{"formula": "AlN", "sg": "P6_3mc", "case": "S on N's site at the threading mixed (a+c) dislocation, Burgers vector 1/3⟨11-23⟩, line along [0001], glide plane (1-100), lowest core structure found, one defect per 10.0 Å of line", "xc": "r2SCAN", "nearest-neighbor distance of S in bulk, q = +1 [Å]": 2.21, "q_Löwdin(S), bulk, defect charge +1 [e]": -0.24}